DFT results

crystal	symmetry	case	method	remark	result
hydroxylated monoclinic HfO2(001), with 7.6 bridging OH per nm², then modified (added HCl: 5.7 per nm²)	-	recoil ejection of Cl from the surface, kick along the outward normal to the Cl atom, which has no covalent bonds to the surface and is outermost, 1.06 nm² cell at 0 K	HSE06 on r2SCAN geometries	not checked against measurements; it's an ion on the surface but leaves neutral, so this includes moving an electron	single-point removal energy of neutral Cl with no geometry optimization 5.52 eV
w-aluminium nitride	-	Si_Al-Y_Al, C1-symmetric defect with net charge 0	HSE06 at r2SCAN's lattice	-	mean Si–N distance (defect Si to 3 N neighbours) 1.793 Å
zinc-blende SiGe	F-43m	Cr_Si, an ordered alloy, charge 0, spin 1, about Td symmetry, nucleus: Si with 4 Ge at 2.40 Å, 5.53 Å from the atom with the most spin, mean of 6 alike	r2SCAN on HSE06 geometries	may be spin-contaminated; the isotropic part lacks core polarization	A_iso(²⁹Si) -0.29 MHz; anisotropic part b of the silicon-29 hyperfine interaction (where A∥ = a + 2b) -0.16 MHz
third intermediate along the aqueous H3PO4 etching pathway of silicon nitride, modeled as Si-N bond cleavage in the SiF3-N(SiH3)2 cluster	-	2 further explicit waters, etchant at 1 mol/L, associative path; at this point: adduct	ωB97M-V/SMD//B3LYP-D4	-	Wiberg bond index (WBI) for the Si-N bond to the departing group 0.46; IAO partial charge of the central Si 2.00 e; net atomic charge of the leaving N from IAO population analysis -1.11 e; Si–O Wiberg index for the newly created bond 0.71
reaction Mo(N(CH3)2)4* → Mo(CH3NCH2)(N(CH3)2)3* + H* on Si-terminated tetragonal MoSi2(112) precovered with 4.8 CH3 per nm²	-	1.65 nm² of surface per periodic cell	RPBE//rev-vdW-DF2	the barrier may be too high, as the path starts above the reactants' lowest state	transition-state energy relative to the gas-phase reactant 4.05 eV
V_Ga near the SiO2/GaN interface on the polar faces of GaN	-	3.9 Å into the GaN from interface 2, the N face, (000-1), of GaN against SiO2, at a site bonded to 4 N, Fermi level at the VBM of GaN, against α-Ga	r2SCAN meta-GGA	one site in one model; not checked against measurements	formation energy of the 0 charge state 7.37 eV; formation energy of the -1 charge state 8.24 eV; formation energy of the -2 charge state 9.52 eV
monoclinic zirconium(IV) oxide	-	C_O, O site surrounded by 3 Zr atoms averaging 2.09 Å away, m_tot(q = +4) = 0 μB, m_tot(q = +3) = 1 μB	HSE06 hybrid DFT	it has rearranged away from the named sites	trap level E_t − E_v (3+/4+) 2.60 eV; trap depth E_c − E_t (3+/4+) 2.69 eV
amorphous 10:1:1 indium-gallium-zinc oxide	-	O atom (neighbours Ga at 1.91 Å (which has 5 O), In at 2.07 Å (5 O), In at 2.25 Å (6 O)), defect-free quenched configuration #6, spectral broadening 1 eV, measured ZnO peak used as the energy calibration standard	LAK with a full core hole on r2SCAN geometries	not checked against measurements; a learned potential made the glass	maximum cross-section σ_max of the 1st of 2 O K-edge absorption peaks 1.03 Mb; cross section at the 2nd of 2 maxima in the O K-edge NEXAFS 0.69 Mb